Ga2AlN3 (Immm), point defect Cd_Ga, sublattice concentration 1/10 by PBEsol => lattice parameter a 2.972 Å, cell parameter along the b axis 4.203 Å, unit-cell edge length c 8.941 Å, mean dopant-site bond length (CN = 6) 2.243 Å, ΔV_atom/V_atom 2.878 %
InSb, (10-10) film, about 12 Å thick by PBEsol => lattice parameter a 4.600 Å, cell parameter along the b axis 7.568 Å, average distance from each atom to its closest neighbor 2.792 Å, thickness d from the bottommost to the topmost atom 9.877 Å
TiWCN (P3m1), Zr substituting for Ti, 11.1% Zr by PBEsol => lattice parameter a 2.898 Å, unit-cell edge length c 5.585 Å, mean dopant-site bond length (CN = 6) 2.247 Å, ΔV_atom/V_atom 1.280 %
Ag2GaAlS4 (I-4), point defect Co_Ga, sublattice concentration 1/5 by PBEsol => lattice parameter a 5.624 Å, unit-cell edge length c 10.45 Å, mean dopant-site bond length (CN = 4) 2.209 Å, ΔV_atom/V_atom -0.787 %